{"compound": "Pt3La2Si", "space_group": "P-1", "method": "r²SCAN", "net magnetization [μB per atom]": 0.00}
{"compound": "Cd5Hg2S6Cl2", "space_group": "Imm2", "method": "r2SCAN+rVV10", "net magnetization [μB per atom]": 0.00}
{"compound": "TlCa3As", "space_group": "Cmmm", "method": "r²SCAN", "net magnetization [μB per atom]": 0.00}
{"compound": "PbTl2Cl6", "space_group": "P21/c", "method": "r2SCAN+rVV10", "net magnetization [μB per atom]": 0.00}